DFT results

At the r²SCAN on HSE06 geometries level, substitutional Ca on the Sn site in cassiterite (tin(IV) oxide) (charge 0, spin 1, about C2v symmetry, nucleus: Sn with 6 O at 2.00 to 2.13 Å, 2.13 Å from the atom with the most spin, mean of 2 alike) (remark: the isotropic part lacks core polarization) shows an a_iso(¹¹⁹Sn) of 80.4 MHz and an anisotropic part (A∥ − a)/2 of the ¹¹⁹Sn hyperfine interaction of 2.47 MHz.